DFT results

1. K3BiO4 in P2/c: r²SCAN rigidity modulus 23 GPa, Young's modulus E 60 GPa
2. CTeZr3 in Cmcm, No. 63: r2SCAN+rVV10 rigidity modulus 74 GPa, Young's modulus E 189 GPa
3. YGe2 in Cmmm: GGA-PBEsol rigidity modulus 32 GPa, Young's modulus E 86 GPa
4. Y5Ni2Te2 in Cmcm: r²SCAN rigidity modulus 31 GPa, Young's modulus E 80 GPa
5. In2N4SiZn in I-42m, No. 121: r²SCAN rigidity modulus 79 GPa, Young's modulus E 206 GPa
6. Ta4TiW3 in R3m, No. 160: r²SCAN rigidity modulus 75 GPa, Young's modulus E 204 GPa
7. HfTiRu2 in Fm-3m: r²SCAN rigidity modulus 108 GPa, Young's modulus E 277 GPa
8. B2BaHfO6 in R-3c, No. 167: r²SCAN rigidity modulus 38 GPa, Young's modulus E 101 GPa